{"compound": "(101)-oriented α-cristobalite SiO2 with 4.9 single surface silanol groups per square nanometer", "system": "etch step (*O)2(*S)SiF + H(g) → (*O)2SiHF + *S• (H• breaking the Si-S back bond, from the Si side; S in place of one of the site's O neighbours), 1.63 nm² cell", "method": "r2SCAN+rVV10", "remark": "not checked against measurements", "E_ads of the reactant (negative if bound) [eV]": -0.08, "reaction energy ΔEr (product relative to isolated reactants) [eV]": 0.15}